PBEsol+DMFT at 600 K with J = 0.3 eV, paramagnetic gives LiCo₂O₄ (space group #15) (j: 0.3, double counting: following, bands: pbesol, kelvin: 600) a largest PM-state long-lived site magnetic moment along one axis calculated with DMFT of 0.91 Bohr magnetons and a largest instantaneous local magnetic moment along one axis from DMFT of 1.42 Bohr magnetons.